DFT results

Q: What does r2SCAN+rVV10 give for AsTeCl (P3m1, trigonal) (at 300 kelvin)?
A: The median speed (heat carriers along the best direction) is 1.6 km/s and the median lifetime (heat carriers along the best direction) is 7.5 ps.

Q: What does r2SCAN and r2SCAN+rVV10 give for K2NiF4-type Cs2CdCl4 (I4/mmm)?
A: The highest polar longitudinal frequency is 269 cm-1.